Computed values

Q: What does MACE-MPA-0 (machine-learned potential) give for Ag3Cu3Sn2 [P-6m2, hexagonal]?
A: The softest optical mode frequency at q = 0 (negative if unstable) is 49.16 cm^-1.

Task: estimate the PBEsol result for CoZn [P-6m2, hexagonal].
Answer: volume 11.7 Å3/atom